monoclinic VSnF2 [#12] / r2SCAN+U+rVV10 (remark: has imaginary modes; may be too low, without LO-TO splitting) / frequency of the highest phonon mode: 469 cm^-1